{"formula": "molybdenum diselenide", "case": "nanosheet", "xc": "GGA-PBE", "mean nearest-neighbour (NN) spacing [angstrom]": 2.543, "out-of-plane distance between the outermost atoms [angstrom]": 3.342, "length of lattice vector a [angstrom]": 3.320, "average Se-site bond length (3 nearest neighbors) [angstrom]": 2.543}
{"formula": "W2MoReS8 (tungsten molybdenum rhenium sulfide)", "sg": "P3m1", "case": "+1.6% (11-20) biaxial strain, out-of-plane dimension fixed", "xc": "PBE+D3(BJ)", "mean nearest-neighbour (NN) spacing [angstrom]": 2.404, "d_min(Re–first shell) [angstrom]": 2.390, "longest Re–neighbour distance in the first coordination sphere [angstrom]": 2.400}
{"formula": "intermetallic Hf4PdCd", "sg": "C2/m", "case": "-3% strain along the [010] axis, no transverse cell relaxation", "xc": "GGA-PBE", "mean nearest-neighbour (NN) spacing [angstrom]": 2.951, "d_min(Cd–first shell) [angstrom]": 3.002, "longest Cd–neighbour distance in the first coordination sphere [angstrom]": 3.250}
{"formula": "GaAl2N3 (gallium aluminum nitride)", "sg": "P3m1", "case": "applied [11-20]–[1-100] shear of +4.5%", "xc": "GGA-PBEsol", "mean nearest-neighbour (NN) spacing [angstrom]": 1.894, "d_min(N–first shell) [angstrom]": 1.887, "longest N–neighbour distance in the first coordination sphere [angstrom]": 1.955}
{"formula": "Ba2SrTi3O9 (barium strontium titanium oxide)", "sg": "Cmmm", "case": "+3% (001) biaxial strain, out-of-plane dimension fixed", "xc": "GGA-PBEsol", "mean nearest-neighbour (NN) spacing [angstrom]": 2.167, "d_min(O–first shell) [angstrom]": 1.975, "longest O–neighbour distance in the first coordination sphere [angstrom]": 2.061}
{"formula": "Nb2CN", "sg": "C2/m", "case": "-4.5% biaxial strain in the (001) plane, other dimensions held", "xc": "GGA-PBE", "mean nearest-neighbour (NN) spacing [angstrom]": 2.118, "d_min(N–first shell) [angstrom]": 2.118, "longest N–neighbour distance in the first coordination sphere [angstrom]": 2.267}
{"formula": "intermetallic MnAg", "sg": "R-3m", "case": "constrained to the MnCu lattice", "xc": "GGA-PBEsol", "mean nearest-neighbour (NN) spacing [angstrom]": 2.442, "average Ag-site bond length (12 nearest neighbors) [angstrom]": 2.494}
{"formula": "ZrHfSi2O8", "sg": "Pm", "case": "constrained to the HfZrTi2O8 lattice", "xc": "GGA-PBE", "mean nearest-neighbour (NN) spacing [angstrom]": 1.749, "average Si-site bond length (5 nearest neighbors) [angstrom]": 1.726}
{"formula": "cubic calcium stannate", "case": "constrained to the PbSnO3 lattice", "xc": "GGA-PBEsol", "mean nearest-neighbour (NN) spacing [angstrom]": 2.202, "average Ca-site bond length (12 nearest neighbors) [angstrom]": 2.875}
{"formula": "WMoTe4 (tungsten molybdenum telluride)", "sg": "P2_1/m", "case": "+2.4% (001) biaxial strain, out-of-plane dimension fixed", "xc": "rVV10", "mean nearest-neighbour (NN) spacing [angstrom]": 2.798, "d_min(Te–first shell) [angstrom]": 2.747, "longest Te–neighbour distance in the first coordination sphere [angstrom]": 2.938}
{"formula": "Y2AlGaO6 (yttrium aluminum gallium oxide)", "sg": "R3", "case": "constrained to the Sc2AlGaO6 lattice", "xc": "GGA-PBEsol", "mean nearest-neighbour (NN) spacing [angstrom]": 1.933, "average Y-site bond length (6 nearest neighbors) [angstrom]": 2.289}
{"formula": "Ga3PAsSb", "sg": "P3m1", "case": "constrained to the In3PAsSb lattice", "xc": "GGA-PBEsol", "mean nearest-neighbour (NN) spacing [angstrom]": 2.604, "average Ga-site bond length (4 nearest neighbors) [angstrom]": 2.672}
{"formula": "Pb2TiSnO6 (lead titanium tin oxide)", "sg": "Pmm2", "case": "+1.5% (100) biaxial strain, out-of-plane dimension fixed", "xc": "GGA-PBE", "mean nearest-neighbour (NN) spacing [angstrom]": 2.072, "d_min(Sn–first shell) [angstrom]": 2.033, "longest Sn–neighbour distance in the first coordination sphere [angstrom]": 2.309}
{"formula": "Zn4S3Se", "sg": "P3m1", "case": "applied [0001]–[1-100] shear of +2.4%", "xc": "GGA-PBE", "mean nearest-neighbour (NN) spacing [angstrom]": 2.368, "d_min(Zn–first shell) [angstrom]": 2.350, "longest Zn–neighbour distance in the first coordination sphere [angstrom]": 2.477}
{"formula": "potassium hexachlorotungstate(IV)", "sg": "Fm-3m", "case": "+1% (001) biaxial strain, out-of-plane dimension fixed", "xc": "r2SCAN meta-GGA", "mean nearest-neighbour (NN) spacing [angstrom]": 2.616, "d_min(Cl–first shell) [angstrom]": 2.368, "longest Cl–neighbour distance in the first coordination sphere [angstrom]": 2.373}
{"formula": "intermetallic PdCu4Al4Sn", "sg": "Cm", "case": "+1.5% (001) biaxial strain, out-of-plane dimension fixed", "xc": "GGA-PBEsol", "mean nearest-neighbour (NN) spacing [angstrom]": 2.507, "d_min(Al–first shell) [angstrom]": 2.417, "longest Al–neighbour distance in the first coordination sphere [angstrom]": 3.184}